compound, symmetry, case, theory, result, expt.
orthorhombic Al1 As2 Ga2 P1, Imm2, -, evGW0@PBEsol, calculated VBM–CBM gap 2.04 eV, -
A15 Mo3Al, Pm-3n, uniaxial [111] strain of -1%, r2SCAN meta-GGA, length of lattice vector a 4.944 Å; crystallographic density Dx 8.654 g/cm3; average distance from each atom to its closest neighbor 2.543 Å; shortest Al–neighbor distance in the first coordination shell 2.755 Å; largest Al–ligand distance in the first coordination shell 2.772 Å; mean ε_trans 0.302 %, "unstrained Mo3Al (A15, Pm-3n): a = 4.95 Å; unstrained Mo3Al (Pm-3n): density 8.619 g/cm³ (X-ray)"